Formula & Symmetry & Case & Method & Result \\
\hline
monoclinic MgSiAsP & Cc & P(2p) photoemission peak, reference: CoP, in space group 62 & DFT (r2SCAN) & EB measured from E_VBM 127.60 eV; core-level shift (CLS) -1.90 eV; initial-state BE shift -2.58 eV; core-level shift due to final-state effects 0.68 eV \\
Zn5TeSe4 & R3m & electrons & HSE06+SOC & maximum PF/τ at 300 K 1.5 ×10¹⁰ W/(m K² s); maximum PF/τ at 600 K 4.0 ×10¹⁰ W/(m K² s); maximum PF/τ at 900 K 7.1 ×10¹⁰ W/(m K² s) \\
orthorhombic Ba₂Nb₂O₇ & Cmc2₁ & - & DFT (r2SCAN) & frequency of the highest phonon mode 878 cm^-1; frequency of the uppermost LO branch as q → 0 874 cm^-1; phonon band centre 321 cm^-1; Debye temperature θD from the average phonon frequency 617 K; max. phononic bandgap width 24 cm^-1; ZPE 59.8 meV per atom \\
monoclinic InGa₃O₆ & Cm & holes & r2SCAN+SOC & Seebeck coefficient at 600 K and a carrier concentration of 1e+18 cm⁻³ 772 uV/K; Seebeck coefficient at 600 K and a carrier concentration of 1e+19 cm⁻³ 574 uV/K; Seebeck coefficient at 600 K and a carrier concentration of 1e+20 cm⁻³ 375 uV/K; Seebeck coefficient at 600 K and a carrier concentration of 1e+21 cm⁻³ 180 uV/K \\